Computed values

At the r2SCAN on r2SCAN+rVV10 geometries level, a surface Zn atom (bonded to 3 O, and to Cl of the adsorbate; 0.1 Å above the adsorbate-free surface's top heavy atom; one of 3 alike) beside the adsorbed product of the step TiCl3* → TiCl2* + Cl* (earlier: TiCl4 dissociates at its bond to Cl) on pristine (101̄0)-oriented slab of wurtzite-phase ZnO (θ = 0.75 nm⁻²) (remark: the product may have lower forms) shows a ground-state QTAIM charge of Zn of 1.26 e, a net Bader charge of the core-ionized zinc atom, core-hole charge included of 1.82 e and a range of initial-state Zn 2p3/2 core-level shifts among like atoms (max − min) of 0.27 eV.